Simulation summary

DFT-PBEsol gives Zr replacing Y (ZrY) in tetragonal Y4ScSe4 (space group I4/m) (1 out of 16) a density of states within about 0.4 eV of the Fermi level of 0.613 states/eV per atom.

DFT (LDA) gives Ge23Se (space group P1) (far pair) a theoretical gap between filled and empty levels of 0.000 eV.

hybrid DFT (HSE06) gives triclinic Zn2Pt16Si9 (space group P1) (widely separated impurity pair) (remark: doubtful: it includes the strain energy of another functional's geometry) an interaction energy of the pair (negative for attraction) of 0.655 eV.

DFT (r2SCAN) gives a (10-10)-cut slab of Hf2Co3Ge (thickness: approx. 9 Å, indexing: ordered cell, substitution: Ni for outermost Co) a work function of 4.2 eV.

hybrid DFT (HSE06) predicts that rhombohedral InGa2BAs4 (11-20) (space group R3m) (slab thickness = 3.9 Å) has a theoretical band gap of 2.3 eV.

vdW-DF2 gives tetragonal MgW4Ir5 (1 1 0) (space group P4/mmm) (slab thickness = 7.9 Å) a theoretical band gap of 0.0 eV.

DFT (r2SCAN) predicts that W substituting for Pt in PtTe (space group R-3m) (1 in 14) has a density of states within about 0.4 eV of the Fermi level of 0.432 states/eV per atom.

SCAN+rVV10 gives orthorhombic TiTaAl4 (0 1 0) (space group Cmcm) (slab thickness = 18.2 Å) a theoretical band gap of 0.0 eV.